At the r²SCAN level, Co9WTa2 (R3m, #160) (+1.5% (10-10) biaxial strain) shows a lattice parameter c of 18.78 Å, a mass per unit volume of 12.68 g cm⁻³, a nearest-neighbor distance averaged over all atoms of 2.463 Å, a minimum first-shell distance around Ta of 2.532 Å, a distance from Ta to its farthest first-shell neighbor of 2.624 Å and an out-of-plane strain ε_⊥ for the (10-10) orientation of -1.054 %.

At the PBEsol level, TaIrSi (Pnma) shows a computed band-gap energy of 0.0 eV.

According to r²SCAN, Ru2Pt2PdMn2Ni (C2/m) (remark: doubtful) has a formation energy per atom of -0.1 eV per atom.

At the HSE06+D3 level, C4H10N4S2 (P-1, #2) (at p = 4 GPa) shows a computed band-gap energy of 4.5 eV.

At the PBEsol level, K2TeI2Br2 (P42/mnm) shows a relative energy vs. Fmmm ordering of 12.13 meV/atom.

At the r²SCAN level, CuCo3Al2 (P4/mmm) (remark: doubtful: it relaxed to a cell whose proportions differ from the given one's by over 8%) shows an atomic volume of 12 A^3/atom.

According to M06-2X, C7H5N3O6 (P-1, #2) has a computed band-gap energy of 6.7 eV.

At the PBEsol level, In5RhHf (P4/mmm, #123) shows an atomic volume of 21 A^3/atom.

At the HSE06 level, Ag3SiTe4 (I-42m) (on the lattice of Cu3SiTe4) shows a computed band-gap energy of 0.0 eV.

At the HSE12 level, C6H9N3S2 (P21) (-1.2% biaxial strain in the (001) plane) shows a computed band-gap energy of 3.2 eV.

At the LDA level, C3H5Br5NNb (Pna2_1, #33) (constrained to the C3H5Cl5NNb lattice) shows a computed minimum direct energy gap of 1.589 eV.

At the vdW-DF2 level, C30H36Br2N2O4 (P-1) (at 1.5 GPa) shows an effective mass of electrons of 3.23 m_e.

According to MS0, SnNiRe (P-43m, #215) (at p = 20 GPa) has a magnetization M of 0.1 Bohr magnetons per atom.

According to LDA, C3S8 (P-1, #2) (remark: doubtful: it includes the strain energy of another functional's geometry) has a formation energy per atom of 0.2 eV per atom.

According to PET-OMat-S (machine-learned potential), Mg4Co (Ibam) has an atomic volume of 20 A^3/atom.

According to r²SCAN, Co2Pt (C2/m) (no spin) (remark: doubtful: it includes the strain energy of another functional's geometry) has an energy relative to the ferromagnetically initialized state of 590.7 meV per Co atom.

According to HSEsol, SrAlBr6 (Fm-3m) has a computed band-gap energy of 0.0 eV.

At the rVV10 level, C5H9NSe3S (P1, #1) (remark: without LO-TO splitting) shows a highest phonon wavenumber at q = 0 (without LO–TO splitting) of 3114 1/cm.

According to DD-RSH-CAM, Al3GaP2As2 (Cmm2, #35) has a computed band-gap energy of 2.0 eV.

At the PBEsol+DMFT level, Mo2WO8 (P-3m1, #164) (+2% (001) biaxial strain) shows a largest local d moment surviving at long times in the paramagnet of 0.120 Bohr magnetons, a max. d-shell μ_inst of 1.593 Bohr magnetons and a quasiparticle mass enhancement factor m*/m_b of 1.073.

According to PET-OMAD-S (machine-learned potential), Pt3Se (Cmcm, #63) (at p = 12 GPa) has an atomic volume of 15 A^3/atom.

According to HSE06+D3(BJ), NbSn2Se6 (C2/m) (at 2 GPa) has a mean density of states in a window of roughly ±0.2 eV centred on E_F of 0.117 states/eV per atom.

According to LDA, Sn2Au2Mg2Sr (R-3m, #166) has a computed band-gap energy of 0.0 eV.

At the LDA level, CaH2Te2 (P-3m1, #164) shows an atomic volume of 25 A^3/atom.